Computed values

DFT (PBEsol) run on triclinic ScK3H4F2 (space group No. 2) finished: volume = 18 Å³/atom
TM run on orthorhombic TlCNS(010) surface (space group No. 57), 10.0 Å thick film finished: ionization potential = 5.7 eV
DFT (LDA) run on tetragonal Al4PAs2Sb(100) surface (space group No. 121), 11.5 Å thick film finished: ionization potential = 5.2 eV
GAM run on tetragonal Ta-W-Mo compound Ta3WMo2(110) surface (space group No. 123), 4.5 Å thick film finished: density of states within about 0.2 eV of the Fermi level = 1.319 states/eV per atom
r2SCAN+rVV10 run on Hf3Co2Ga4 (space group P3), neutral Hf-on-Ga antisite (12-fold site), 27-atom cell, from the pure elements (remark: doubtful: it includes the strain energy of another functional's geometry) finished: formation energy = 1.0 eV
DFT (PBEsol) run on Ti5Ge3O (space group P63/mcm), neutral O vacancy, 36-atom cell, from the pure elements finished: formation energy = 4.8 eV
DFT (LDA) run on monoclinic HgCu2GeS2Se2 (space group No. 5), Bi-on-Se substitution (Bi_Se), 1 of 8 replaced (remark: doubtful: it includes the strain energy of another functional's geometry) finished: substitution energy = 1.5 eV
PBEsol+DMFT run on Ti2TaMoS8 (space group Imm2) finished: largest lasting moment of a d shell in the paramagnet = 0.121 μB, largest instantaneous moment of a d shell = 1.752 μB, mass enhancement of the quasiparticles = 1.068
MS0 run on monoclinic Mg-In-Ga compound Mg7In2Ga2 (space group No. 12), Cd-on-In substitution (Cd_In), 1 of 6 replaced finished: density of states within about 0.4 eV of the Fermi level = 0.344 states/eV per atom
DFT (r2SCAN) run on In3AlAs2Sb2 (space group P3m1) finished: lattice constant a = 4.391 Å, lattice constant c = 14.52 Å, density = 5.240 g/cm³, mean distance to the nearest neighbour = 2.648 Å, shortest distance between two atoms = 2.470 Å
DFT (LDA) run on triclinic Te2As2S (space group No. 2), free-standing 2D crystal, 2-layer finished: electron affinity = 5.1 eV
DFT (r2SCAN) run on rhombohedral TiW2Si2C5 (space group No. 160), neutral W antisite on the Si site (W_Si) (site 1 of 2), 40-atom simulation cell, with respect to the elemental phases finished: formation energy = 1.6 eV
DFT (PBEsol) run on TiPd2Zn3 (space group P4mm), Al substituting for Zn (next to 5 Pd, 1 Ti and 8 Zn), 1 in 12 (remark: doubtful) finished: net spin moment of the cell = 1.442 μB
r2SCAN+rVV10+SOC run on Cd2GeAs4 (space group Pnma), Al substituting for Ge, 1 in 4 finished: calculated gap between filled and empty levels = 0.000 eV
DFT (PBEsol) run on monoclinic SrMgAu2Ge2 (strontium magnesium gold germanide) (space group No. 12), Li-on-Au substitution (Li_Au), 1 of 8 replaced (remark: doubtful) finished: substitution energy = 0.5 eV
vdW-DF-cx run on FePtNi (space group C2), (100) surface, 8.5 Å film finished: work function = 5.0 eV
DFT (LDA) run on hexagonal Cr-Ru compound CrRu2(10-10) surface (space group No. 194), 10.7 Å thick film (remark: doubtful: it includes the strain energy of another functional's geometry) finished: surface energy = 3.5 J/m2
EAM (force field) run on tetragonal Ti-Ta compound Ti2Ta5(100) surface (space group No. 139), 6.5 Å thick film finished: surface energy = 2.1 J/m2
DFT (r2SCAN) run on hexagonal Hf-Ir-Au compound Hf3Ir2Au3 (space group No. 189), Pd-on-Au substitution (Pd_Au), 1 of 9 replaced finished: substitution energy = -0.2 eV
r2SCAN+rVV10 run on orthorhombic Mo2TiZrW4S16 (space group No. 38) finished: volume = 19 Å³/atom
GAM run on orthorhombic Pb2TeS (space group No. 47) finished: calculated band gap = 0.6 eV
RS-DDH run on ferroelectric LiNbO3 (space group R3c), V substituting for Nb, 1 in 8 finished: calculated widest gap near the Fermi level = 4.969 eV, calculated gap between filled and empty levels = 4.969 eV [experiment: undoped LiNbO3 (trigonal, R3c): band gap 4.2 eV (single crystal)]
DFT (r2SCAN) run on rhombohedral Zn4Cd3S3Te4 (space group No. 160), As-on-Te substitution (As_Te) (next to 1 Cd and 3 Zn), 1 of 12 replaced finished: lattice constant a = 4.191 Å, lattice constant c = 73.74 Å, mean distance from the doped site to its 4 nearest neighbours = 2.452 Å, change in volume per atom = -1.718 %
DFT (PBEsol) run on monoclinic Pt-Au compound PtAu3 (space group No. 12), neutral missing Au atom (v_Au) (site 2 of 3), 32-atom supercell, Pt-rich conditions finished: formation energy = 1.1 eV
DFT (r2SCAN) run on Au4CuSn3 (space group P-6m2), Ni substituting for Cu, 1 in 4 finished: lattice constant a = 4.165 Å, lattice constant c = 11.40 Å, mean distance from the doped site to its 6 nearest neighbours = 2.705 Å, change in volume per atom = -0.356 %
MS1 run on cubic Li2O (lithium oxide) (space group No. 225), Al-on-Li substitution (Al_Li), 1 of 32 replaced (remark: doubtful: it includes the strain energy of another functional's geometry) finished: substitution energy = 5.8 eV
vdW-DF3-opt1 run on tetragonal Ti-Ta-Co-Al compound TiTaCo2Al4 (space group No. 99) finished: density of states within about 0.4 eV of the Fermi level = 0.723 states/eV per atom
DFT (PBEsol) run on orthorhombic V4Ni2P3 (vanadium nickel phosphide) (space group No. 38), (010) surface plane, 20.9 Å thick film finished: mean distance to the nearest neighbour = 2.301 Å, distance between the film's outermost nuclei = 19.48 Å, shortest distance between two atoms = 2.181 Å
DFT (LDA) run on orthorhombic MgZnS2 (magnesium zinc sulfide) (space group No. 62), (001) surface plane, 13.7 Å thick film finished: ionization potential = 5.7 eV
DFT (PBEsol) run on L12 PtFe3(311) surface, 5.5 Å thick film finished: magnetic moment = 2.3 μB/atom
PET-OMat-S (machine-learned potential) run on tetragonal Mg-Zr-In compound MgZr9In2 (space group No. 123), Ca-on-Mg substitution (Ca_Mg), 1 of 4 replaced finished: substitution energy = 1.6 eV
DFT (PBEsol) run on orthorhombic Cu2SiO3 (space group No. 36) (remark: doubtful: it relaxed to a cell whose proportions differ from the given one's by over 8%) finished: transverse speed of sound in a polycrystal = 2.068 km/s, elastic Debye temperature = 304.9 K